Computed values

MgVBe2 [Pmm2]; PET-OMat, harmonic, on a structure that the potential relaxed and DFT didn't; wavenumber of the lowest-lying q = 0 optical phonon computed with an ML potential (negative for an unstable mode) 22 cm^-1; highest Γ-point phonon frequency without LO-TO splitting (machine-learning potential) 781 cm^-1; minimum phonon frequency over cell-doubling q-points with a machine-learned interatomic potential (negative values denote imaginary frequencies) -61 cm^-1; largest imaginary phonon frequency from a machine-learning potential (given as negative, 0 if none) -61 cm^-1; phonon ω_max (MLIP) 781 cm^-1
HfV2O5 [Cmcm]; PET-OMat, harmonic, on a structure that the potential relaxed and DFT didn't; wavenumber of the lowest-lying q = 0 optical phonon computed with an ML potential (negative for an unstable mode) 85 cm^-1; highest Γ-point phonon frequency without LO-TO splitting (machine-learning potential) 722 cm^-1; minimum phonon frequency over cell-doubling q-points with a machine-learned interatomic potential (negative values denote imaginary frequencies) 54 cm^-1; largest imaginary phonon frequency from a machine-learning potential (given as negative, 0 if none) 0 cm^-1; phonon ω_max (MLIP) 770 cm^-1; average vibrational frequency calculated with a machine-learned force field 355 cm^-1
CsClO4 [P2/c]; a learned potential, harmonic, on a structure that the potential relaxed and DFT didn't; wavenumber of the lowest-lying q = 0 optical phonon computed with an ML potential (negative for an unstable mode) 20 cm^-1; highest Γ-point phonon frequency without LO-TO splitting (machine-learning potential) 1190 cm^-1; minimum phonon frequency over cell-doubling q-points with a machine-learned interatomic potential (negative values denote imaginary frequencies) 22 cm^-1; largest imaginary phonon frequency from a machine-learning potential (given as negative, 0 if none) 0 cm^-1; phonon ω_max (MLIP) 1191 cm^-1; average vibrational frequency calculated with a machine-learned force field 437 cm^-1
LaPd2VO6 [P-1]; PET-MAD, harmonic, on a structure that the potential relaxed and DFT didn't; wavenumber of the lowest-lying q = 0 optical phonon computed with an ML potential (negative for an unstable mode) 15 cm^-1; highest Γ-point phonon frequency without LO-TO splitting (machine-learning potential) 839 cm^-1; minimum phonon frequency over cell-doubling q-points with a machine-learned interatomic potential (negative values denote imaginary frequencies) 9 cm^-1; largest imaginary phonon frequency from a machine-learning potential (given as negative, 0 if none) 0 cm^-1; phonon ω_max (MLIP) 856 cm^-1; average vibrational frequency calculated with a machine-learned force field 345 cm^-1
BaGdO [P4/nmm]; PET-OMat, harmonic, on a structure that the potential relaxed and DFT didn't; wavenumber of the lowest-lying q = 0 optical phonon computed with an ML potential (negative for an unstable mode) 9 cm^-1; highest Γ-point phonon frequency without LO-TO splitting (machine-learning potential) 425 cm^-1; minimum phonon frequency over cell-doubling q-points with a machine-learned interatomic potential (negative values denote imaginary frequencies) 4 cm^-1; largest imaginary phonon frequency from a machine-learning potential (given as negative, 0 if none) 0 cm^-1; phonon ω_max (MLIP) 497 cm^-1; average vibrational frequency calculated with a machine-learned force field 168 cm^-1
Ga2HfO5 [P2/m]; PET-MAD, harmonic, on a structure that the potential relaxed and DFT didn't; wavenumber of the lowest-lying q = 0 optical phonon computed with an ML potential (negative for an unstable mode) 40 cm^-1; highest Γ-point phonon frequency without LO-TO splitting (machine-learning potential) 801 cm^-1; minimum phonon frequency over cell-doubling q-points with a machine-learned interatomic potential (negative values denote imaginary frequencies) 21 cm^-1; largest imaginary phonon frequency from a machine-learning potential (given as negative, 0 if none) 0 cm^-1; phonon ω_max (MLIP) 803 cm^-1; average vibrational frequency calculated with a machine-learned force field 371 cm^-1
YCoMnO5 [C2/c]; PET-OMat, harmonic, on a structure that the potential relaxed and DFT didn't; wavenumber of the lowest-lying q = 0 optical phonon computed with an ML potential (negative for an unstable mode) 65 cm^-1; highest Γ-point phonon frequency without LO-TO splitting (machine-learning potential) 692 cm^-1; minimum phonon frequency over cell-doubling q-points with a machine-learned interatomic potential (negative values denote imaginary frequencies) 56 cm^-1; largest imaginary phonon frequency from a machine-learning potential (given as negative, 0 if none) 0 cm^-1; phonon ω_max (MLIP) 693 cm^-1; average vibrational frequency calculated with a machine-learned force field 389 cm^-1
NiZrWN4 [P2/c]; PET-MAD, harmonic, on a structure that the potential relaxed and DFT didn't; wavenumber of the lowest-lying q = 0 optical phonon computed with an ML potential (negative for an unstable mode) 49 cm^-1; highest Γ-point phonon frequency without LO-TO splitting (machine-learning potential) 870 cm^-1; minimum phonon frequency over cell-doubling q-points with a machine-learned interatomic potential (negative values denote imaginary frequencies) -30 cm^-1; largest imaginary phonon frequency from a machine-learning potential (given as negative, 0 if none) -30 cm^-1; phonon ω_max (MLIP) 871 cm^-1
AuScGeO5 [Pmma]; PET-MAD, harmonic, on a structure that the potential relaxed and DFT didn't; wavenumber of the lowest-lying q = 0 optical phonon computed with an ML potential (negative for an unstable mode) 28 cm^-1; highest Γ-point phonon frequency without LO-TO splitting (machine-learning potential) 841 cm^-1; minimum phonon frequency over cell-doubling q-points with a machine-learned interatomic potential (negative values denote imaginary frequencies) 20 cm^-1; largest imaginary phonon frequency from a machine-learning potential (given as negative, 0 if none) 0 cm^-1; phonon ω_max (MLIP) 841 cm^-1; average vibrational frequency calculated with a machine-learned force field 375 cm^-1
Y2ZnGeO6 [Pca2_1]; PET-MAD, harmonic, on a structure that the potential relaxed and DFT didn't; wavenumber of the lowest-lying q = 0 optical phonon computed with an ML potential (negative for an unstable mode) 78 cm^-1; highest Γ-point phonon frequency without LO-TO splitting (machine-learning potential) 732 cm^-1; minimum phonon frequency over cell-doubling q-points with a machine-learned interatomic potential (negative values denote imaginary frequencies) 55 cm^-1; largest imaginary phonon frequency from a machine-learning potential (given as negative, 0 if none) 0 cm^-1; phonon ω_max (MLIP) 745 cm^-1; average vibrational frequency calculated with a machine-learned force field 347 cm^-1
Hf7Si [Fmmm]; PET-MAD, harmonic, on a structure that the potential relaxed and DFT didn't; wavenumber of the lowest-lying q = 0 optical phonon computed with an ML potential (negative for an unstable mode) 16 cm^-1; highest Γ-point phonon frequency without LO-TO splitting (machine-learning potential) 381 cm^-1; minimum phonon frequency over cell-doubling q-points with a machine-learned interatomic potential (negative values denote imaginary frequencies) 8 cm^-1; largest imaginary phonon frequency from a machine-learning potential (given as negative, 0 if none) 0 cm^-1; phonon ω_max (MLIP) 381 cm^-1; average vibrational frequency calculated with a machine-learned force field 134 cm^-1
Ge2MoO7 [P2_1/c]; PET-MAD, harmonic, on a structure that the potential relaxed and DFT didn't; wavenumber of the lowest-lying q = 0 optical phonon computed with an ML potential (negative for an unstable mode) 10 cm^-1; highest Γ-point phonon frequency without LO-TO splitting (machine-learning potential) 1002 cm^-1; minimum phonon frequency over cell-doubling q-points with a machine-learned interatomic potential (negative values denote imaginary frequencies) 4 cm^-1; largest imaginary phonon frequency from a machine-learning potential (given as negative, 0 if none) 0 cm^-1; phonon ω_max (MLIP) 1002 cm^-1; average vibrational frequency calculated with a machine-learned force field 419 cm^-1
MnRuO3(SO4) [P-1]; PET-OMat, harmonic, on a structure that the potential relaxed and DFT didn't; wavenumber of the lowest-lying q = 0 optical phonon computed with an ML potential (negative for an unstable mode) 42 cm^-1; highest Γ-point phonon frequency without LO-TO splitting (machine-learning potential) 1155 cm^-1; minimum phonon frequency over cell-doubling q-points with a machine-learned interatomic potential (negative values denote imaginary frequencies) 21 cm^-1; largest imaginary phonon frequency from a machine-learning potential (given as negative, 0 if none) 0 cm^-1; phonon ω_max (MLIP) 1189 cm^-1; average vibrational frequency calculated with a machine-learned force field 431 cm^-1
Ba3YWAs5 [P-1]; PET-MAD, harmonic, on a structure that the potential relaxed and DFT didn't; wavenumber of the lowest-lying q = 0 optical phonon computed with an ML potential (negative for an unstable mode) 37 cm^-1; highest Γ-point phonon frequency without LO-TO splitting (machine-learning potential) 288 cm^-1; minimum phonon frequency over cell-doubling q-points with a machine-learned interatomic potential (negative values denote imaginary frequencies) 10 cm^-1; largest imaginary phonon frequency from a machine-learning potential (given as negative, 0 if none) 0 cm^-1; phonon ω_max (MLIP) 293 cm^-1; average vibrational frequency calculated with a machine-learned force field 125 cm^-1
Zn2MoO5 [P2_12_12_1]; PET-MAD, harmonic, on a structure that the potential relaxed and DFT didn't; wavenumber of the lowest-lying q = 0 optical phonon computed with an ML potential (negative for an unstable mode) 49 cm^-1; highest Γ-point phonon frequency without LO-TO splitting (machine-learning potential) 916 cm^-1; minimum phonon frequency over cell-doubling q-points with a machine-learned interatomic potential (negative values denote imaginary frequencies) 40 cm^-1; largest imaginary phonon frequency from a machine-learning potential (given as negative, 0 if none) 0 cm^-1; phonon ω_max (MLIP) 939 cm^-1; average vibrational frequency calculated with a machine-learned force field 352 cm^-1
Cu2HgBeO5 [P2]; PET-OMat, harmonic, on a structure that the potential relaxed and DFT didn't; wavenumber of the lowest-lying q = 0 optical phonon computed with an ML potential (negative for an unstable mode) 24 cm^-1; highest Γ-point phonon frequency without LO-TO splitting (machine-learning potential) 831 cm^-1; minimum phonon frequency over cell-doubling q-points with a machine-learned interatomic potential (negative values denote imaginary frequencies) 12 cm^-1; largest imaginary phonon frequency from a machine-learning potential (given as negative, 0 if none) 0 cm^-1; phonon ω_max (MLIP) 836 cm^-1; average vibrational frequency calculated with a machine-learned force field 368 cm^-1
HfGe4Bi5 [Pm]; PET-MAD, harmonic, on a structure that the potential relaxed and DFT didn't; wavenumber of the lowest-lying q = 0 optical phonon computed with an ML potential (negative for an unstable mode) -14 cm^-1; highest Γ-point phonon frequency without LO-TO splitting (machine-learning potential) 295 cm^-1; minimum phonon frequency over cell-doubling q-points with a machine-learned interatomic potential (negative values denote imaginary frequencies) -14 cm^-1; largest imaginary phonon frequency from a machine-learning potential (given as negative, 0 if none) -14 cm^-1; phonon ω_max (MLIP) 295 cm^-1
Au3SbSe4 [P-1]; PET-MAD, harmonic, on a structure that the potential relaxed and DFT didn't; wavenumber of the lowest-lying q = 0 optical phonon computed with an ML potential (negative for an unstable mode) 23 cm^-1; highest Γ-point phonon frequency without LO-TO splitting (machine-learning potential) 215 cm^-1; minimum phonon frequency over cell-doubling q-points with a machine-learned interatomic potential (negative values denote imaginary frequencies) 10 cm^-1; largest imaginary phonon frequency from a machine-learning potential (given as negative, 0 if none) 0 cm^-1; phonon ω_max (MLIP) 221 cm^-1; average vibrational frequency calculated with a machine-learned force field 120 cm^-1
ZrMoO5 [P-1]; PET-MAD, harmonic, on a structure that the potential relaxed and DFT didn't; wavenumber of the lowest-lying q = 0 optical phonon computed with an ML potential (negative for an unstable mode) 25 cm^-1; highest Γ-point phonon frequency without LO-TO splitting (machine-learning potential) 981 cm^-1; minimum phonon frequency over cell-doubling q-points with a machine-learned interatomic potential (negative values denote imaginary frequencies) 13 cm^-1; largest imaginary phonon frequency from a machine-learning potential (given as negative, 0 if none) 0 cm^-1; phonon ω_max (MLIP) 990 cm^-1; average vibrational frequency calculated with a machine-learned force field 379 cm^-1
SrSn2Se5 [Pccn]; PET-MAD, harmonic, on a structure that the potential relaxed and DFT didn't; wavenumber of the lowest-lying q = 0 optical phonon computed with an ML potential (negative for an unstable mode) -11 cm^-1; highest Γ-point phonon frequency without LO-TO splitting (machine-learning potential) 247 cm^-1; minimum phonon frequency over cell-doubling q-points with a machine-learned interatomic potential (negative values denote imaginary frequencies) -6 cm^-1; largest imaginary phonon frequency from a machine-learning potential (given as negative, 0 if none) -11 cm^-1; phonon ω_max (MLIP) 247 cm^-1
CaMo4Au2 [R-3m]; PET-MAD, harmonic, on a structure that the potential relaxed and DFT didn't; wavenumber of the lowest-lying q = 0 optical phonon computed with an ML potential (negative for an unstable mode) 8 cm^-1; highest Γ-point phonon frequency without LO-TO splitting (machine-learning potential) 235 cm^-1; minimum phonon frequency over cell-doubling q-points with a machine-learned interatomic potential (negative values denote imaginary frequencies) -28 cm^-1; largest imaginary phonon frequency from a machine-learning potential (given as negative, 0 if none) -28 cm^-1; phonon ω_max (MLIP) 241 cm^-1
YCu3Sb3 [P4/nmm]; PET-MAD, harmonic, on a structure that the potential relaxed and DFT didn't; wavenumber of the lowest-lying q = 0 optical phonon computed with an ML potential (negative for an unstable mode) -46 cm^-1; highest Γ-point phonon frequency without LO-TO splitting (machine-learning potential) 199 cm^-1; minimum phonon frequency over cell-doubling q-points with a machine-learned interatomic potential (negative values denote imaginary frequencies) -46 cm^-1; largest imaginary phonon frequency from a machine-learning potential (given as negative, 0 if none) -46 cm^-1; phonon ω_max (MLIP) 210 cm^-1
K4FeTe3 [C2/c]; PET-OMat, harmonic, on a structure that the potential relaxed and DFT didn't; wavenumber of the lowest-lying q = 0 optical phonon computed with an ML potential (negative for an unstable mode) -20 cm^-1; highest Γ-point phonon frequency without LO-TO splitting (machine-learning potential) 199 cm^-1; minimum phonon frequency over cell-doubling q-points with a machine-learned interatomic potential (negative values denote imaginary frequencies) -20 cm^-1; largest imaginary phonon frequency from a machine-learning potential (given as negative, 0 if none) -20 cm^-1; phonon ω_max (MLIP) 199 cm^-1
Ca2Sc2O5 [Cmcm]; PET-MAD, harmonic, on a structure that the potential relaxed and DFT didn't; wavenumber of the lowest-lying q = 0 optical phonon computed with an ML potential (negative for an unstable mode) 69 cm^-1; highest Γ-point phonon frequency without LO-TO splitting (machine-learning potential) 666 cm^-1; minimum phonon frequency over cell-doubling q-points with a machine-learned interatomic potential (negative values denote imaginary frequencies) 44 cm^-1; largest imaginary phonon frequency from a machine-learning potential (given as negative, 0 if none) 0 cm^-1; phonon ω_max (MLIP) 677 cm^-1; average vibrational frequency calculated with a machine-learned force field 333 cm^-1
Ti3WN6 [Ia-3]; PET-MAD, harmonic, on a structure that the potential relaxed and DFT didn't; wavenumber of the lowest-lying q = 0 optical phonon computed with an ML potential (negative for an unstable mode) -96 cm^-1; highest Γ-point phonon frequency without LO-TO splitting (machine-learning potential) 862 cm^-1; minimum phonon frequency over cell-doubling q-points with a machine-learned interatomic potential (negative values denote imaginary frequencies) -74 cm^-1; largest imaginary phonon frequency from a machine-learning potential (given as negative, 0 if none) -96 cm^-1; phonon ω_max (MLIP) 870 cm^-1
CoSn2O2F3 [P2_1/c]; PET-OMat, harmonic, on a structure that the potential relaxed and DFT didn't; wavenumber of the lowest-lying q = 0 optical phonon computed with an ML potential (negative for an unstable mode) -17 cm^-1; highest Γ-point phonon frequency without LO-TO splitting (machine-learning potential) 674 cm^-1; minimum phonon frequency over cell-doubling q-points with a machine-learned interatomic potential (negative values denote imaginary frequencies) -17 cm^-1; largest imaginary phonon frequency from a machine-learning potential (given as negative, 0 if none) -17 cm^-1; phonon ω_max (MLIP) 679 cm^-1
ZnZrN [P4/nmm]; PET-MAD, harmonic, on a structure that the potential relaxed and DFT didn't; wavenumber of the lowest-lying q = 0 optical phonon computed with an ML potential (negative for an unstable mode) 11 cm^-1; highest Γ-point phonon frequency without LO-TO splitting (machine-learning potential) 509 cm^-1; minimum phonon frequency over cell-doubling q-points with a machine-learned interatomic potential (negative values denote imaginary frequencies) -58 cm^-1; largest imaginary phonon frequency from a machine-learning potential (given as negative, 0 if none) -58 cm^-1; phonon ω_max (MLIP) 511 cm^-1
Ag2ZnSnS3 [P2_1]; PET-MAD, harmonic, on a structure that the potential relaxed and DFT didn't; wavenumber of the lowest-lying q = 0 optical phonon computed with an ML potential (negative for an unstable mode) 28 cm^-1; highest Γ-point phonon frequency without LO-TO splitting (machine-learning potential) 320 cm^-1; minimum phonon frequency over cell-doubling q-points with a machine-learned interatomic potential (negative values denote imaginary frequencies) 21 cm^-1; largest imaginary phonon frequency from a machine-learning potential (given as negative, 0 if none) 0 cm^-1; phonon ω_max (MLIP) 329 cm^-1; average vibrational frequency calculated with a machine-learned force field 160 cm^-1
TlPd2TiO5 [Pmmm]; PET-MAD, harmonic, on a structure that the potential relaxed and DFT didn't; wavenumber of the lowest-lying q = 0 optical phonon computed with an ML potential (negative for an unstable mode) 26 cm^-1; highest Γ-point phonon frequency without LO-TO splitting (machine-learning potential) 737 cm^-1; minimum phonon frequency over cell-doubling q-points with a machine-learned interatomic potential (negative values denote imaginary frequencies) 21 cm^-1; largest imaginary phonon frequency from a machine-learning potential (given as negative, 0 if none) 0 cm^-1; phonon ω_max (MLIP) 748 cm^-1; average vibrational frequency calculated with a machine-learned force field 320 cm^-1
LaAg3Sb2 [P-3m1]; PET-MAD, harmonic, on a structure that the potential relaxed and DFT didn't; wavenumber of the lowest-lying q = 0 optical phonon computed with an ML potential (negative for an unstable mode) 55 cm^-1; highest Γ-point phonon frequency without LO-TO splitting (machine-learning potential) 141 cm^-1; minimum phonon frequency over cell-doubling q-points with a machine-learned interatomic potential (negative values denote imaginary frequencies) 6 cm^-1; largest imaginary phonon frequency from a machine-learning potential (given as negative, 0 if none) 0 cm^-1; phonon ω_max (MLIP) 154 cm^-1; average vibrational frequency calculated with a machine-learned force field 86 cm^-1
BiAl3O6 [Cmc21]; PET-MAD, harmonic, on a structure that the potential relaxed and DFT didn't; wavenumber of the lowest-lying q = 0 optical phonon computed with an ML potential (negative for an unstable mode) 58 cm^-1; highest Γ-point phonon frequency without LO-TO splitting (machine-learning potential) 929 cm^-1; minimum phonon frequency over cell-doubling q-points with a machine-learned interatomic potential (negative values denote imaginary frequencies) 34 cm^-1; largest imaginary phonon frequency from a machine-learning potential (given as negative, 0 if none) 0 cm^-1; phonon ω_max (MLIP) 941 cm^-1; average vibrational frequency calculated with a machine-learned force field 434 cm^-1
YRhOsS5 [C2/m]; PET-MAD, harmonic, on a structure that the potential relaxed and DFT didn't; wavenumber of the lowest-lying q = 0 optical phonon computed with an ML potential (negative for an unstable mode) 19 cm^-1; highest Γ-point phonon frequency without LO-TO splitting (machine-learning potential) 483 cm^-1; minimum phonon frequency over cell-doubling q-points with a machine-learned interatomic potential (negative values denote imaginary frequencies) 9 cm^-1; largest imaginary phonon frequency from a machine-learning potential (given as negative, 0 if none) 0 cm^-1; phonon ω_max (MLIP) 483 cm^-1; average vibrational frequency calculated with a machine-learned force field 238 cm^-1